DFT results

r2SCAN+SOC run on trigonal Sn4TiC5 (P3m1, no. 156) finished: average electron effective mass = 0.71 mₑ
LAK run on Mg4HgS2Te3 (Cm) finished: average electron effective mass = 0.27 mₑ
rVV10 run on monoclinic C6H8N2O2Te (P2_1/c, no. 14) finished: average electron effective mass = 1.31 mₑ
DFT (PBEsol) run on GeBiSbS4, sheet finished: average electron effective mass = 0.15 mₑ
DFT-LDA run on orthorhombic RbTe (Pbam, no. 55) finished: average electron effective mass = 0.70 mₑ
TASK run on cubic calcium difluoride (CaF2) (Fm-3m, no. 225), -1% uniaxial deformation along [111] finished: average electron effective mass = 2.21 mₑ
DFT (PBEsol) run on Ba2ZnF6 (I4/mmm), -3% biaxial strain in the (110) plane, other dimensions held finished: average electron effective mass = 0.57 mₑ
DFT (PBEsol) run on monoclinic BaSeCl (C2/m, no. 12) finished: average electron effective mass = 1.12 mₑ
optPBE-vdW run on rhombohedral ordered Mg0.4Zn0.6S0.2Te0.8 (R3m, no. 160) finished: average electron effective mass = 0.17 mₑ
DFT (PBEsol) run on rhombohedral zinc monoselenide (ZnSe) (R3m, no. 160) finished: average electron effective mass = 0.09 mₑ [experiment: ZnSe (zincblende, F-43m): electron mass = 0.17 m_e (300 K, density-of-states)]
HSE06 hybrid DFT run on Na2TlInI4 (Imma) finished: average electron effective mass = 0.45 mₑ
rVV10 run on C8H18N2O4 (C2/m), at 4 GPa (remark: doubtful) finished: average electron effective mass = 2.03 mₑ
TASK run on C4H8N3O4As (P1), on the lattice of C4H8N3O4P (remark: doubtful) finished: average electron effective mass = 6.59 mₑ
DFT-LDA run on triclinic C4H6Cl10Si4 (P-1, no. 2), under 2 GPa pressure finished: average electron effective mass = 1.49 mₑ
DFT-LDA run on Ge2SeTe (Pmn21), +2.4% biaxial strain in the (010) plane finished: average electron effective mass = 0.24 mₑ
DFT (PBEsol) run on scheelite-type yttrium vanadate (I4_1/a, no. 88), -4.5% [001] uniaxial strain, lateral dimensions fixed (remark: doubtful) finished: average electron effective mass = 3.12 mₑ